Simulation summary

[HSE06+D3(BJ)] CdNSe3 (#148): DOS near EF (about ±0.2 eV) = 0.132 states/eV per atom
[hybrid DFT (HSE06)] MgZrRuRh intermetallic (#216): DOS near EF (about ±0.2 eV) = 0.467 states/eV per atom, Fermi-surface average of vF = 6.806 10⁵ m/s, GH = 78.28 GPa, E_Hill = 203.0 GPa, C11 = 283.2 GPa, C12 = 107.7 GPa
[sX-LDA] HfZr2Cu intermetallic (#123), +1.6% biaxial strain in the (001) plane, other dimensions held: DOS near EF (about ±0.2 eV) = 0.810 states/eV per atom, Fermi-surface average of vF = 3.152 10⁵ m/s
[DFT (PBEsol)] Nb4B2SnTe (#187): DOS near EF (about ±0.2 eV) = 0.420 states/eV per atom, GH = 91.58 GPa, E_Hill = 231.0 GPa, C11 = 250.8 GPa, C12 = 76.64 GPa, C13 = 138.2 GPa